At the DFT (PBEsol) level, a neutral Ag vacancy in Mg2Au9Ag [P4/mmm] (48-atom cell) shows a density of states within about 0.4 eV of the Fermi level of 0.305 states/eV per atom. According to DFT (r2SCAN), phosphorus incorporated on the carbon sublattice (P_C) in ytterbium nickel borocarbide [I4/mmm] (substitution level 1/5) (remark: doubtful) has a density of states within about 0.4 eV of the Fermi level of 1.540 states/eV per atom. At the DFT (r2SCAN) level, Au1 Ti2 V1 [P4_2/mmc] shows a density of states within about 0.4 eV of the Fermi level of 0.955 states/eV per atom. According to DFT-LDA, Cu5 Na8 O10 [Cm] has a density of states within about 0.4 eV of the Fermi level of 0.371 states/eV per atom and a largest spin moment on one atom of 0.000 μB. According to rev-vdW-DF2, 1T-hafnium(IV) telluride [P-3m1] has a density of states within about 0.4 eV of the Fermi level of 0.283 states/eV per atom. According to r²SCAN+SOC, a neutral Sn-on-Ti antisite in Ti2CuSn [P4/mmm] (32-atom cell) has a density of states within about 0.4 eV of the Fermi level of 0.839 states/eV per atom. According to DFT (PBEsol), Si substituting for Sn in IrSn [P-3m1] (1 in 18) has a density of states within about 0.4 eV of the Fermi level of 0.398 states/eV per atom. At the rVV10 level, the neutral tellurium vacancy (V_Te) in Hf3 Se6 Te2 Ti1 [P2/m] (periodic cell with 24 atoms) shows a density of states within about 0.4 eV of the Fermi level of 0.437 states/eV per atom. According to r²SCAN+D3(BJ)-ATM+SOC, the neutral silver vacancy (V_Ag) in Ag1 Bi1 In1 [F-43m] (periodic cell with 24 atoms) has a density of states within about 0.4 eV of the Fermi level of 0.456 states/eV per atom. At the DFT (PBEsol) level, Cu8 Mg3 Sr1 [P3m1] shows a density of states within about 0.4 eV of the Fermi level of 0.356 states/eV per atom. At the hybrid DFT (HSE06) level, O5 P1 Pd1 Sr1 [C2/c] (remark: doubtful: a missing or small moment may come from starting with too little spin, or none) shows a density of states within about 0.4 eV of the Fermi level of 0.079 states/eV per atom. According to hybrid DFT (HSE06), CoNiCu2 [P3m1] has a density of states within about 0.4 eV of the Fermi level of 0.398 states/eV per atom, a spin polarisation near the Fermi level of -42.36 % and a largest spin moment on one atom of 2.130 μB. At the DFT (PBEsol) level, Ge1 Sn3 Y3 [Cmcm] shows a density of states within about 0.4 eV of the Fermi level of 0.407 states/eV per atom. At the DFT (PBEsol) level, fluorine incorporated on the carbon sublattice (F_C) (site 2 of 2) in Ta4AlC3 MAX phase (x_F = 16.7%) shows a density of states within about 0.4 eV of the Fermi level of 0.418 states/eV per atom. According to optPBE-vdW, silver incorporated on the magnesium sublattice (Ag_Mg) in B1 Mg2 Pt6 [Fm-3m] (substitution level 1/8) has a density of states within about 0.4 eV of the Fermi level of 0.543 states/eV per atom. According to DFT (r2SCAN), a neutral gallium-on-tantalum antisite defect (Ga_Ta) (14-fold site) in B2 Ga1 Ta5 [Fmmm] (periodic cell with 32 atoms) has a density of states within about 0.4 eV of the Fermi level of 0.354 states/eV per atom. At the DFT (r2SCAN) level, P substituting for C in rock-salt NbC [Fm-3m] (1 in 27) shows a density of states within about 0.4 eV of the Fermi level of 0.366 states/eV per atom. At the DFT (r2SCAN) level, FeCu4Se3S [Cm] shows a density of states within about 0.4 eV of the Fermi level of 0.352 states/eV per atom, a spin polarisation near the Fermi level of 56.65 %, a largest spin moment on one atom of 3.314 μB and an energy of mixing from FeCu4S4 and FeCu4Se4 in the I-42m structure of 0.869 meV/atom. According to TM, niobium incorporated on the tin sublattice (Nb_Sn) in cobalt distannide [I4/mcm] (x_Nb = 25%) has a density of states within about 0.4 eV of the Fermi level of 0.688 states/eV per atom. At the hybrid DFT (HSE06) level, ruthenium incorporated on the tantalum sublattice (Ru_Ta) in N4 Nb1 Ta1 V2 [P-6m2] (substitution level 1/4) shows a density of states within about 0.4 eV of the Fermi level of 0.213 states/eV per atom. At the hybrid DFT (HSE06) level, lutetium incorporated on the radium sublattice (Lu_Ra) in O6 Pt1 Ra2 Sr1 [Fm-3m] (substitution level 1/8) (remark: doubtful: the cell isn't fully relaxed) shows a density of states within about 0.4 eV of the Fermi level of 0.467 states/eV per atom. At the hybrid DFT (HSE06) level, As2 Cu4 La2 P1 [C222_1] shows a density of states within about 0.4 eV of the Fermi level of 0.309 states/eV per atom. According to DFT (r2SCAN), a neutral Cu-on-Ir antisite (site 2 of 2) in Ti2Ir2CoCuAl2 [P-4m2] (32-atom cell) has a density of states within about 0.4 eV of the Fermi level of 0.439 states/eV per atom, a spin polarisation near the Fermi level of 29.83 %, a net spin moment of the cell of 6.018 μB and a largest spin moment on one atom of 1.523 μB. At the OFR2 level, InB4P5 [Imm2] shows a density of states within about 0.4 eV of the Fermi level of 0.062 states/eV per atom. According to MS-PBEl, the neutral aluminum vacancy (V_Al) in Al1 Pt6 Ta1 [P4/mmm] (periodic cell with 32 atoms) has a density of states within about 0.4 eV of the Fermi level of 0.422 states/eV per atom. According to DFT (r2SCAN), Mg1 Sn2 Y1 [P4/mmm] has a density of states within about 0.4 eV of the Fermi level of 0.467 states/eV per atom. At the hybrid DFT (HSE06) level, gold incorporated on the zinc sublattice (Au_Zn) (next to 2 Sc, 2 Y and 10 Zn) in Sc1 Y1 Zn6 [P4/mmm] (substitution level 1/24) shows a density of states within about 0.4 eV of the Fermi level of 0.240 states/eV per atom. At the hybrid DFT (HSE06) level, copper incorporated on the iridium sublattice (Cu_Ir) in L10 VIr (substitution level 1/16) (remark: doubtful: the cells may differ in a second way, such as a distortion that only some of them made, so their differences needn't come from the stated change) shows a density of states within about 0.4 eV of the Fermi level of 0.562 states/eV per atom. According to hybrid DFT (HSE06), a neutral La vacancy in LaAl2Si2 [P-3m1] (45-atom cell) has a density of states within about 0.4 eV of the Fermi level of 0.251 states/eV per atom. According to r²SCAN+D3(BJ)-ATM, scandium incorporated on the niobium sublattice (Sc_Nb) (14-fold site) in Mo3 Nb4 W2 [P-3m1] (substitution level 1/16) (remark: doubtful: the average over energy may be far from the value at the Fermi level itself, and can even change the other way) has a density of states within about 0.4 eV of the Fermi level of 0.651 states/eV per atom. At the hybrid DFT (HSE06) level, titanium incorporated on the zirconium sublattice (Ti_Zr) in Al5 Ni2 Zr1 [I4/mmm] (substitution level 1/5) shows a density of states within about 0.4 eV of the Fermi level of 0.236 states/eV per atom. According to DFT (PBEsol), indium incorporated on the molybdenum sublattice (In_Mo) in molybdenum diphosphide [Cmc2_1] (x_In = 12.5%) has a density of states within about 0.4 eV of the Fermi level of 0.272 states/eV per atom.